First-principles data

- the reaction SiCl(CH3)2* → Si(CH3)2* + Cl* on Ru(0001): harmonic transition-state theory on r2SCAN+rVV10//rev-vdW-DF2 (remark: the same calculation in rev-vdW-DF2 missed its lab check on barriers) log10 of the forward rate constant in s⁻¹ (200 °C) 13.0, log10 of the forward rate constant in s⁻¹ (300 °C) 13.0, log10 of the forward rate constant in s⁻¹ (400 °C) 13.0, log10 of the backward rate constant in s⁻¹ (300 °C, per site at unit coverages) 6.1
- elementary step SiCl₂* → SiCl* + Cl* on Si-covered Mo(110) with 14.3 preadsorbed Si atoms per nm², 1.12 nm² cell: harmonic transition-state theory on rev-vdW-DF2 (remark: this method missed its lab check on clean surfaces' barriers; the surface itself rearranges; the layer rearranges into a higher form than its reference, and a lower one may exist) log10 of the forward rate constant in s⁻¹ (200 °C) 6.2, log10 of the forward rate constant in s⁻¹ (300 °C) 7.3, log10 of the forward rate constant in s⁻¹ (400 °C) 8.1